r²SCAN gives Sc2WO6 in P42/mnm a theoretical density of 5.82 g/cm^3, a signed distance to the hull of all other phases (positive above) of 9 meV/atom and an atomisation energy per atom of 6.87 eV per atom. r²SCAN predicts that KAg3Zn2 in P6/mmm has a magnetic moment per atom of 0.00 μ_B/atom.